formula & space group & system & method & E_form [eV/atom] \\
\hline
Cs₃AlH₄I₂ & P4/nbm & - & r2SCAN & -0.9 \\
MgRhIn & Pmmm & - & PBE & -0.4 \\
HgTlSi5As3 & P3m1 & - & r2SCAN+rVV10 & 0.0 \\
Lu₃TlB & Pm3̄m & - & r2SCAN & -0.3 \\
NaLi₃(SO₄)₂ & P1̄ & - & HSE06 & -1.9 \\
BaMgS₂ & R3̄m & - & r2SCAN+rVV10 & -1.9 \\
MnFe₃SiN₅ & Cc & - & r2SCAN & -0.5 \\
Cs₈Te & Fm3̄m & without spin polarization & PBE & -0.3 \\
Lu3FeOs5 & R-3m & - & LDA & -0.3 \\
Rb₂Pd₃Te₄ & R3̄m & - & r2SCAN & -0.7 \\
SrEu₂Cl₆ & P3̄ & - & r2SCAN & -2.8 \\
CaSm4Ni2B6 & R-3m & - & r2SCAN & -0.5 \\
IrGa₂ & Cmcm & - & PBE & -0.4 \\
AsO2Cl3 & Cc & - & r2SCAN+D4 & -0.6 \\
RhBe & Pm3̄m & - & r2SCAN & -0.6 \\
CsCoO₃ & P6₃/mmc & - & r2SCAN & -1.2 \\